Calculated properties

the strontium ruthenium hafnium oxide SrRu2HfO6 (R32) (at the lattice parameters of SrAl2HfO6) was studied in DFT-PBEsol, where its net magnetic moment μ equals 0.11 Bohr magnetons per atom.
Within DFT-HSE06, sphalerite-type CdTe is found to have a calculated minimum direct band gap of 1.374 eV. Measurements on it find a band gap of 1.56 eV (zincblende, 300 K).
Ta3GeS4O (P-6m2) was studied in PET-OMat-S (machine-learned potential) (remark: without LO-TO splitting), where its ω_max(Γ) equals 653 cm⁻¹.
Within GLLB-SC, the lithium niobium oxide LiNbO3 (P4mm) (remark: doubtful: the cells may differ in a second way, such as a distortion that only some of them made, so their differences needn't come from the stated change) is found to have a calculated bandgap of 4.14 eV. Measurements on LiNbO3 (trigonal, R3c) find a band gap of 4.0 eV.
Within DFT (LDA), cubic perovskite CaHfO3 (6 GPa) is found to have an average electron effective mass of 0.46 m₀.
the Ta-Ru-Al compound Ta4RuAl11 (C222) was studied in DFT-PBE (remark: doubtful: it includes the strain energy of another functional's geometry), where its heat of formation equals -0.28 eV per atom.
A two-dimensional structure of hafnium platinum selenide HfPtSe10 (at the lattice parameters of HfZrSe10) was studied in DFT (LDA), where its DOS near EF (about ±0.2 eV) equals 0.650 states/eV per atom.
L12 Ni3Pt (Pm-3m) was studied in PET-OMat-S (machine-learned potential), where its K0 equals 207 GPa.
Within DFT-PBEsol, LaH2F (P6/mmm) (uniaxial strain ε = -0.8% along [11-20]) is found to have a lowest optical phonon frequency at Γ (imaginary shown as negative) of 41.07 cm⁻¹.
Within DFT-r2SCAN, Na2NiO2 (I4/mmm) (remark: not the ground state) is found to have a maximum atom-resolved spin moment of 1.324 μB.
Within HSE06@PBE, rhombohedral LaAlO3 ((11-20) biaxial strain, ε = +3%) is found to have a calculated bandgap of 5.07 eV. Measurements on unstrained LaAlO3 (perovskite, R-3c) find a band gap of 5.6 eV.
Within HSE06@PBE, a two-dimensional structure of calcium tin oxide CaSnO2 (under an in-plane biaxial strain of +1.6%) is found to have an ionization potential (IP) of 4.50 eV.
the tantalum vanadium selenide TaVSe5 (Pm) was studied in PET-OMAD-S (machine-learned potential) (remark: without LO-TO splitting), where its ω_max(Γ) equals 397 cm⁻¹.
the lead hafnium titanium oxide Pb2HfTiO6 (I4mm) (2.5 GPa) was studied in rev-vdW-DF2, where its hole eff. mass (directional harmonic avg.) equals 0.465 m₀.
the iron zirconium tungsten oxide Fe2ZrWO8 (Amm2) was studied in DFT-PBE (remark: not the ground state), where its density ρ equals 5.068 g/cm^3, its average nearest-neighbor distance equals 1.855 Å, its a equals 6.436 Å, its length of lattice vector b equals 5.965 Å, its c lattice constant equals 8.786 Å and its average Fe-site bond length (6 nearest neighbors) equals 2.092 Å.
Within DFT (LDA), CdCrSi (C2) is found to have a calculated bandgap of 0.00 eV.
Within DFT-r2SCAN, the sodium lanthanum ruthenium oxide NaLaRu2O6 (P4/mmm) is found to have a calculated bandgap of 0.00 eV.
Nb5CN4 (P-6m2) was studied in MACE-MPA-0 (machine-learned potential), where its cell volume per atom equals 11.1 Å³/atom.
Within DFT-PBE, the yttrium scandium indium nitride YScInN3 (P3m1) ((0001) biaxial strain, ε = +1.5%) is found to have a static dielectric constant of 60.4.
Within DFT-HSE06, WZrS2Te2 (P3m1) is found to have a calculated bandgap of 0.00 eV.
NiAs-type NiBi (uniaxial strain ε = +1% along [0001]) was studied in DFT (LDA), where its cell volume per atom equals 18.5 Å³/atom.
the lanthanum scandium aluminum oxide LaScAl2O6 (P-3m1) ((10-10) biaxial strain, ε = +1%) was studied in DFT-r2SCAN, where its hole eff. mass (directional harmonic avg.) equals 1.738 m₀, its elastic strain energy equals 1.733 meV/atom and its half-trace of the in-plane stress tensor (compression negative) equals 2.318 GPa.
HfZr3C4 (C2/m) (-1.5% biaxial strain in the (010) plane) was studied in DFT-PBE, where its DOS near EF (about ±0.2 eV) equals 0.145 states/eV per atom, its elastic strain energy equals 9.532 meV/atom and its half-trace of the in-plane stress tensor (compression negative) equals -7.920 GPa.
A two-dimensional structure of lead bromide PbBr2 (under an in-plane biaxial strain of +1.2%) was studied in HSE06@PBE, where its E_vac − E_CBM equals 3.99 eV.
Within DFT (LDA), the indium gallium phosphide In2GaP3 (Cc) is found to have a heat of formation of -0.27 eV per atom.
Within DFT-r2SCAN, rock-salt YSb (at the lattice parameters of YBi) (remark: without LO-TO splitting) is found to have an ω_max(Γ) of 142 cm⁻¹.
Within PET-OMat-S (machine-learned potential), the Ba-Sr-Bi compound Ba3SrBi2 (Immm) ((010) biaxial strain, ε = +0.75%) is found to have an elastic strain energy of 0.704 meV/atom and a half-trace of the in-plane stress tensor (compression negative) of 0.326 GPa.
NbTeF2 (P4/mmm) was studied in SevenNet-l3i5 (machine-learned potential), where its cell volume per atom equals 23.3 Å³/atom.
defect chalcopyrite ZnIn2Te4 ((001) biaxial strain, ε = +1.6%) was studied in DFT-PBE, where its perpendicular strain ε⊥ along the (001) normal equals -1.504 %.
MoTiN2 (P4/mmm) was studied in PET-OMat-S (machine-learned potential), where its arithmetic mean of the Voigt and Reuss shear moduli equals 83.43 GPa, its isotropic Young's modulus in the Voigt–Reuss–Hill (VRH) scheme equals 227.7 GPa, its elastic modulus C11 equals 408.4 GPa, its elastic modulus C12 equals 298.7 GPa, its elastic modulus C13 equals 151.1 GPa and its elastic modulus C33 equals 503.9 GPa.
Within DFT-PBEsol, the zinc telluride ZnTe (P6_422) is found to have an a of 4.266 Å, a c lattice constant of 9.575 Å, a density ρ of 6.371 g/cm^3, an average nearest-neighbor distance of 2.664 Å, a shortest Te nearest-neighbour distance of 2.664 Å and a d_max from Te to its first coordination shell of 2.664 Å. As measured, ZnTe (cubic, F-43m) has a density of 5.67 g/cm³ (single crystal).
TiSiO4 (P2_1) was studied in DFT-r2SCAN (remark: doubtful), where its hole eff. mass (directional harmonic avg.) equals 1.691 m₀.